DFT results

Calculations on orthorhombic Ta₃NbW₅ (space group Imm2, no. 44) with PET-OMat-S (machine-learned potential) yield a volume of 17.0 Å³ per atom.

Calculations on substitutional Cl on the O site (Cl_O) (site 1 of 4) in tetragonal BaNb₇O₉ (space group P4/mmm, no. 123) (substitution level 1/18) with HSE06 hybrid DFT yield a density of states within about 0.4 eV of the Fermi level of 0.159 states/eV per atom.

Calculations on the tetragonal TaIr₄Al₅(101) surface (space group P4/mmm, no. 123) (thickness t = 8.7 Å) with HSE06 hybrid DFT yield a work function of 4.05 eV.

Calculations on substitutional Zn on the Al site (Zn_Al) (next to 3 Ir, 2 Ni and 3 Rh) in trigonal IrRhNiAl₃ (space group P3m1, no. 156) (substitution level 1/18) with r2SCAN meta-GGA (remark: doubtful) yield a substitution energy of 1.04 eV.

Calculations on substitutional Zn on the Pt site (Zn_Pt) (site 1 of 5) in tetragonal Pt₁₂AuSb₃ (space group P4/mmm, no. 123) (substitution level 1/24) with r2SCAN meta-GGA yield a lattice constant a of 4.027 Å, a lattice constant c of 16.21 Å, a mean distance from the doped site to its 12 nearest neighbours of 2.828 Å and a change in volume per atom of -0.283 %.

Calculations on the orthorhombic ZrAgAl(110) surface (space group Cmcm, no. 63) (thickness t = 9.1 Å) with rev-vdW-DF2 yield a density of states within about 0.2 eV of the Fermi level of 0.811 states/eV per atom.

Calculations on the (001) surface of Zr2RhAu6 (space group C2/m) (18.7 Å film) with r2SCAN meta-GGA yield a mean distance to the nearest neighbour of 2.796 Å, a distance between the film's outermost nuclei of 17.14 Å and a shortest distance between two atoms of 2.636 Å.

Calculations on the Rh2O3(II)-type iron sesquioxide(100) surface (thickness t = 10.3 Å) with DFT (PBEsol) (remark: doubtful) yield a work function of 4.61 eV. In experiments on Fe2O3 (R-3c), the work function is 3.82 eV (Richardson constant A = 1.16e-2 A/cm2/K2, thermionic emission).